Simulation summary

Ge<sub>2</sub>SSe [R-3m, no. 166] by LDA -> G<sub>VRH</sub> 53.58 GPa, aggregate Young's modulus Y (VRH) 129.6 GPa, stiffness matrix element C11 141.7 GPa, stiffness matrix element C12 31.07 GPa, stiffness matrix element C13 50.55 GPa, stiffness matrix element C33 119.7 GPa
Ba<sub>2</sub>TiSnO<sub>6</sub> [P4/mmm, no. 123] by rVV10 -> G<sub>VRH</sub> 97.08 GPa, aggregate Young's modulus Y (VRH) 239.9 GPa
In<sub>4</sub>AlSb<sub>5</sub> [Imm2, no. 44] by PBEsol (remark: doubtful) -> G<sub>VRH</sub> 20.52 GPa, aggregate Young's modulus Y (VRH) 53.17 GPa, Poisson's ratio (Voigt–Reuss–Hill average) 0.296, empirically estimated Vickers hardness 3.098 GPa, longitudinal wave velocity of the polycrystalline aggregate 3.610 km s⁻¹, speed of sound (shear waves, polycrystal) 1.945 km s⁻¹
MnCoTi<sub>2</sub>O<sub>6</sub> [R3, no. 146] by PET-OMat-S (machine-learned potential) (remark: not the ground state) -> G<sub>VRH</sub> 65.40 GPa, aggregate Young's modulus Y (VRH) 172.7 GPa, stiffness matrix element C11 288.9 GPa, stiffness matrix element C12 144.3 GPa, stiffness matrix element C13 94.77 GPa, stiffness matrix element C33 224.3 GPa
TiGeO<sub>4</sub> [Cmmm, no. 65] by PBE -> G<sub>VRH</sub> 116.5 GPa, aggregate Young's modulus Y (VRH) 293.4 GPa, Poisson's ratio (Voigt–Reuss–Hill average) 0.260, longitudinal wave velocity of the polycrystalline aggregate 8.489 km s⁻¹, speed of sound (shear waves, polycrystal) 4.836 km s⁻¹
Sc<sub>2</sub>YN<sub>3</sub> [I4/mmm, no. 139], cell parameters taken from Sc<sub>2</sub>InN<sub>3</sub> by SevenNet-l3i5 (machine-learned potential) -> G<sub>VRH</sub> 140.7 GPa, aggregate Young's modulus Y (VRH) 348.7 GPa, stiffness matrix element C11 408.1 GPa, stiffness matrix element C12 153.3 GPa, stiffness matrix element C13 112.6 GPa, stiffness matrix element C33 434.9 GPa
Sn [P6<sub>3</sub>/mmc, no. 194] by GFN1-xTB (tight binding) -> G<sub>VRH</sub> 18.94 GPa, aggregate Young's modulus Y (VRH) 51.25 GPa, stiffness matrix element C11 84.40 GPa, stiffness matrix element C12 46.57 GPa, stiffness matrix element C13 42.86 GPa, stiffness matrix element C33 90.27 GPa [experiment: Sn (I41/amd): Young's modulus 55 GPa (polycrystal, rolled); Sn (tetragonal, I41/amd): shear modulus 18.4 GPa]
ZrSe<sub>2</sub> [P-3m1, no. 164] by PBE+D3(BJ) -> G<sub>VRH</sub> 26.58 GPa, aggregate Young's modulus Y (VRH) 63.79 GPa, stiffness matrix element C11 110.4 GPa, stiffness matrix element C12 22.00 GPa, stiffness matrix element C13 8.66 GPa, stiffness matrix element C33 48.50 GPa